r2SCAN meta-GGA run on GaRh3B (P6_3/mmc) finished: mean atoms-in-molecules (AIM) basin volume for Rh = 15.4 Å^3, mean atoms-in-molecules (AIM) basin volume for Ga = 12.8 Å^3, mean atoms-in-molecules (AIM) basin volume for B = 5.3 Å^3
r2SCAN meta-GGA run on Sn2RuY3 (Pnma) finished: mean atoms-in-molecules (AIM) basin volume for Y = 17.9 Å^3, mean atoms-in-molecules (AIM) basin volume for Ru = 27.2 Å^3, mean atoms-in-molecules (AIM) basin volume for Sn = 37.8 Å^3
r2SCAN meta-GGA run on InPd4Ca2Ge3 (P-4m2) finished: mean atoms-in-molecules (AIM) basin volume for Ca = 14.1 Å^3, mean atoms-in-molecules (AIM) basin volume for Pd = 22.1 Å^3, mean atoms-in-molecules (AIM) basin volume for In = 19.9 Å^3, mean atoms-in-molecules (AIM) basin volume for Ge = 19.4 Å^3
r2SCAN meta-GGA run on RhRuBaP2 (I-4m2) finished: mean atoms-in-molecules (AIM) basin volume for Ba = 25.9 Å^3, mean atoms-in-molecules (AIM) basin volume for Ru = 16.9 Å^3, mean atoms-in-molecules (AIM) basin volume for Rh = 17.1 Å^3, mean atoms-in-molecules (AIM) basin volume for P = 19.9 Å^3
r²SCAN+rVV10 run on ReCs3Cl8 (P6_3mc) finished: mean atoms-in-molecules (AIM) basin volume for Cs = 37.9 Å^3, mean atoms-in-molecules (AIM) basin volume for Re = 12.6 Å^3, mean atoms-in-molecules (AIM) basin volume for Cl = 31.6 Å^3
r2SCAN meta-GGA run on Mo4N3 (Imm2) finished: mean atoms-in-molecules (AIM) basin volume for Mo = 12.2 Å^3, mean atoms-in-molecules (AIM) basin volume for N = 9.1 Å^3
r2SCAN meta-GGA run on La3Ge3Si (Imm2) finished: mean atoms-in-molecules (AIM) basin volume for La = 24.7 Å^3, mean atoms-in-molecules (AIM) basin volume for Ge = 26.6 Å^3, mean atoms-in-molecules (AIM) basin volume for Si = 22.3 Å^3
r²SCAN+rVV10 run on Pt2InTe3 (P-3m1) finished: mean atoms-in-molecules (AIM) basin volume for Pt = 22.2 Å^3, mean atoms-in-molecules (AIM) basin volume for In = 22.1 Å^3, mean atoms-in-molecules (AIM) basin volume for Te = 27.4 Å^3
r2SCAN meta-GGA run on SnPd6Fe (P4/mmm) finished: mean atoms-in-molecules (AIM) basin volume for Fe = 10.9 Å^3, mean atoms-in-molecules (AIM) basin volume for Pd = 15.9 Å^3, mean atoms-in-molecules (AIM) basin volume for Sn = 15.4 Å^3
r²SCAN+rVV10 run on PdCd2Rb2Br8 (C2/m) finished: mean atoms-in-molecules (AIM) basin volume for Rb = 27.4 Å^3, mean atoms-in-molecules (AIM) basin volume for Cd = 18.7 Å^3, mean atoms-in-molecules (AIM) basin volume for Pd = 19.8 Å^3, mean atoms-in-molecules (AIM) basin volume for Br = 34.8 Å^3
r2SCAN meta-GGA run on Nb2Na5F13 (C2/m) finished: mean atoms-in-molecules (AIM) basin volume for Na = 8.2 Å^3, mean atoms-in-molecules (AIM) basin volume for Nb = 10.4 Å^3, mean atoms-in-molecules (AIM) basin volume for F = 14.9 Å^3
r2SCAN meta-GGA run on Rh4RuZr5 (P4/mmm) finished: mean atoms-in-molecules (AIM) basin volume for Zr = 13.5 Å^3, mean atoms-in-molecules (AIM) basin volume for Ru = 21.8 Å^3, mean atoms-in-molecules (AIM) basin volume for Rh = 21.7 Å^3
r2SCAN meta-GGA run on MnSbS2 (R-3m) finished: mean atoms-in-molecules (AIM) basin volume for Mn = 9.8 Å^3, mean atoms-in-molecules (AIM) basin volume for Sb = 29.2 Å^3, mean atoms-in-molecules (AIM) basin volume for S = 23.4 Å^3
r2SCAN meta-GGA run on ZnCu6Mn (C2/m) finished: mean atoms-in-molecules (AIM) basin volume for Mn = 11.1 Å^3, mean atoms-in-molecules (AIM) basin volume for Cu = 12.3 Å^3, mean atoms-in-molecules (AIM) basin volume for Zn = 11.7 Å^3
r²SCAN+rVV10 run on CaSn3Te4 (I4/mmm) finished: mean atoms-in-molecules (AIM) basin volume for Ca = 15.0 Å^3, mean atoms-in-molecules (AIM) basin volume for Sn = 25.8 Å^3, mean atoms-in-molecules (AIM) basin volume for Te = 40.8 Å^3
r2SCAN meta-GGA run on Cr9Mn3S16 (R3m) finished: mean atoms-in-molecules (AIM) basin volume for Mn = 13.9 Å^3, mean atoms-in-molecules (AIM) basin volume for Cr = 10.2 Å^3, mean atoms-in-molecules (AIM) basin volume for S = 23.9 Å^3
r2SCAN meta-GGA run on Al4AuPd2Ni (R-3m) finished: mean atoms-in-molecules (AIM) basin volume for Ni = 17.1 Å^3, mean atoms-in-molecules (AIM) basin volume for Pd = 22.0 Å^3, mean atoms-in-molecules (AIM) basin volume for Au = 24.9 Å^3, mean atoms-in-molecules (AIM) basin volume for Al = 6.7 Å^3
r2SCAN meta-GGA run on AuMgSr (P-62m) finished: mean atoms-in-molecules (AIM) basin volume for Sr = 20.4 Å^3, mean atoms-in-molecules (AIM) basin volume for Mg = 11.9 Å^3, mean atoms-in-molecules (AIM) basin volume for Au = 47.1 Å^3
r2SCAN meta-GGA run on PaCs2Te3O12 (R-3m) finished: mean atoms-in-molecules (AIM) basin volume for Cs = 37.5 Å^3, mean atoms-in-molecules (AIM) basin volume for Pa = 15.8 Å^3, mean atoms-in-molecules (AIM) basin volume for Te = 9.1 Å^3, mean atoms-in-molecules (AIM) basin volume for O = 15.2 Å^3
r²SCAN+U run on Ni3O5B (P2/m) finished: mean atoms-in-molecules (AIM) basin volume for Ni = 8.2 Å^3, mean atoms-in-molecules (AIM) basin volume for B = 1.5 Å^3, mean atoms-in-molecules (AIM) basin volume for O = 11.2 Å^3
r²SCAN+U+rVV10 run on iron(III) fluoride (FeF3) (C2/m) finished: mean atoms-in-molecules (AIM) basin volume for Fe = 7.4 Å^3, mean atoms-in-molecules (AIM) basin volume for F = 15.0 Å^3
r2SCAN meta-GGA run on Sn3Y5S (P6_3/mcm) finished: mean atoms-in-molecules (AIM) basin volume for Y = 17.4 Å^3, mean atoms-in-molecules (AIM) basin volume for Sn = 41.4 Å^3, mean atoms-in-molecules (AIM) basin volume for S = 24.4 Å^3
r2SCAN meta-GGA run on Ba2Mg15In2 (R-3m) finished: mean atoms-in-molecules (AIM) basin volume for Ba = 31.8 Å^3, mean atoms-in-molecules (AIM) basin volume for Mg = 21.7 Å^3, mean atoms-in-molecules (AIM) basin volume for In = 42.5 Å^3
r²SCAN+rVV10 run on C18H15Cl3O2 (P-1) finished: mean atoms-in-molecules (AIM) basin volume for C = 10.5 Å^3, mean atoms-in-molecules (AIM) basin volume for H = 5.9 Å^3, mean atoms-in-molecules (AIM) basin volume for O = 14.3 Å^3, mean atoms-in-molecules (AIM) basin volume for Cl = 32.8 Å^3